Q: What does r²SCAN+U+rVV10 give for WIF2 [Cmcm]?
A: The highest magnetic moment on any atom is 1.47 Bohr magnetons, the saturation magnetization is 0.00 T and the energy of the lowest non-ferromagnetic order relative to the ferromagnetic state is -81 meV per magnetic atom.

Q: What does r²SCAN+U give for MnRuF6 [R-3]?
A: The calculated direct band gap is 0.65 eV.

Task: estimate the r2SCAN meta-GGA result for LiAlH4 [I-4].
Answer: calculated direct band gap 6.29 eV

Task: estimate the r2SCAN meta-GGA result for LiMn2N2 [R-3m].
Answer: highest magnetic moment on any atom 2.30 Bohr magnetons, saturation magnetization 1.21 T and absolute spin polarisation at the Fermi level 4 %

Task: estimate the r2SCAN meta-GGA result for Ba2AuP [R-3m].
Answer: calculated band gap E_g 0.87 eV

Q: What does r²SCAN+rVV10 give for ZnMn4S5 [I-4m2]?
A: The mean atomic volume is 20.6 Å3/atom.

Q: What does r2SCAN meta-GGA give for Sr3NiH2O3 [P4/mbm]?
A: The formation energy from the elements is -1.97 eV atom⁻¹.

Task: estimate the r²SCAN+rVV10 result for Mg3ZnS3Br2 [P3m1] (without spin polarization).
Answer: density 3.49 g/cm^3 and cohesive energy 3.60 eV atom⁻¹

Task: estimate the r2SCAN meta-GGA result for W6FeP2 [P-4m2] (without spin polarization).
Answer: compression modulus 289 GPa

Q: What does r²SCAN+U+rVV10 give for HgV2I4 [Fd-3m]?
A: The mean atomic volume is 36.5 Å3/atom.

Task: estimate the r²SCAN+rVV10 result for CuMnP2S6 [C2].
Answer: exfoliation energy (E_exf) 16.7 meV Å⁻²

Task: estimate the DFT (PBE) result for K4CuAs2 [R-3m].
Answer: highest magnetic moment on any atom 0.15 Bohr magnetons, saturation magnetization 0.04 T, absolute spin polarisation at the Fermi level 74 % and energy of the lowest non-ferromagnetic order relative to the ferromagnetic state 0.0 meV per magnetic atom